First-principles data

Formula  Symmetry  System  Functional  Remark  Surface energy σ [J/m^2]
trigonal LiIrCuZn3(10-10)  P3m1  -  r2SCAN meta-GGA  -  1.22
rhombohedral NiSc7I12(10-10)  R-3  -  r2SCAN+rVV10  -  0.24
hexagonal TiW4C5(10-13)  P-6m2  -  r2SCAN meta-GGA  -  3.61
Al2SnO4  Ama2  (010) surface  r2SCAN meta-GGA  -  1.05
cubic RbBaBiTeO6(2 1 0)  F-43m  -  r2SCAN+rVV10  -  1.04
ScVO3  R-3  (11-23) surface  r2SCAN meta-GGA  -  1.54
hexagonal Zr2AlN(21-30)  P6_3/mmc  -  r2SCAN meta-GGA  -  1.86
rhombohedral Ni5Pt3(10-11)  R-3m  -  r2SCAN meta-GGA  -  1.82
NaCa2Mg8Rh4  I4/mmm  (001) surface  r2SCAN meta-GGA  -  0.91
orthorhombic Mn7Fe5Ge6(2 3 1)  Amm2  -  r2SCAN meta-GGA  -  1.35
triclinic TlBi15O8F32(0 1 -1)  P1  -  r2SCAN+rVV10  -  0.55
tetragonal BaCu2O2(1 0 0)  I4_1/amd  -  r2SCAN meta-GGA  -  0.65
orthorhombic HoErReB6(3 1 1)  Pbam  -  r2SCAN+rVV10  -  2.83
orthorhombic Sc2ZrN3(0 1 0)  Immm  -  r2SCAN meta-GGA  -  1.48
monoclinic ordered Lu6Zr5Ge0.5Si0.5O21(1 0 0)  Cm  -  r2SCAN meta-GGA  -  1.33
monoclinic MnIn23As8Se23Br(1 1 0)  Cm  -  r2SCAN+rVV10  perhaps lowered by a distortion  0.60
NdRuSi2  P21/m  (100) surface  r2SCAN meta-GGA  -  1.49
monoclinic ordered Cs0.25Rb0.75CdCl3(0 0 1)  Pm  -  r2SCAN+rVV10  -  0.35
double perovskite Ba2FeWO6(1 1 1)  Fm-3m  -  r2SCAN meta-GGA  -  0.88
tetragonal Al4SnSb2Te(0 0 1)  P-42m  -  r2SCAN meta-GGA  -  0.75
cubic Co2FeSi(1 0 0)  F-43m  -  r2SCAN meta-GGA  -  2.34
orthorhombic Ca2Al2O5(1 1 0)  Ima2  -  r2SCAN meta-GGA  -  1.53
orthorhombic Cs2GeCl4(0 1 3)  Pnma  -  r2SCAN+rVV10  -  0.23
tetragonal Zn8Be8Ge15RuN32(1 1 2)  P-4  -  r2SCAN meta-GGA  may be polar  2.50